{"formula": "rearranged form of bare monoclinic HfO2(001), then modified (O replaced by 2 F: 0.9 per nm²)", "case": "recoil ejection of Hf from the surface, kick along the outward normal to the Hf atom, which has 5 Hf-O and 1 Hf-F bonds to the surface and lies 1.20 Å below the highest atom, 1.06 nm² cell at 0 K", "xc": "r²SCAN molecular dynamics", "remark": "not checked against measurements", "estimated outward kinetic energy of the ejected HfFO2 after a recoil of 18.36 eV [eV]": 1.09, "estimated outward kinetic energy of the ejected HfFO2 after a recoil of 21.25 eV [eV]": 4.35, "estimated outward kinetic energy of the ejected HfFO2 after a recoil of 35.02 eV [eV]": 14.40}